DFT results

inverse spinel Mg2SnO4 (space group Imma) / a search for other structures (r2SCAN, from learned potentials' guesses) / energy of the lowest competing structure found in a search relative to this crystal: -10 meV atom⁻¹